tetragonal LiAg2PS4 in I-42m was studied in DFT-PBEsol, where its density ρ equals 3.860 g/cc, its avg. NN distance rNN equals 2.224 Å, its a-axis length equals 5.591 Å, its unit cell dimension c equals 10.51 Å and its ⟨dNN⟩ (Li site, 8-fold coordination) equals 3.179 Å.